compound  system  theory  remark  result
amorphous HfO2 with 6.7 F per nm²  Mo(CO)6 adsorbed, 1.19 nm² cell  r2SCAN+rVV10  includes a rearrangement of the surface; one patch of a glass that a learned potential made; the slab has a lower form  adsorption-induced dipole moment per cell, positive if its positive end points away from the surface 0.44 e Å; ZPE correction to E_ads 0.03 eV; entropy change on adsorption (harmonic approximation, 250 °C, 1 bar) -185 J/(mol K)
TiN(111), with a full layer of O in the places of the next N, and H on one O in three  bis(tert-butylimido)bis(dimethylamido)molybdenum adsorbed, 1.62 nm² cell  r2SCAN+rVV10  -  adsorption-induced dipole moment per cell, positive if its positive end points away from the surface 0.65 e Å; ΔΦ_ads -0.72 eV; ZPE correction to E_ads 0.01 eV; entropy change on adsorption (harmonic approximation, 250 °C, 1 bar) -240 J/(mol K)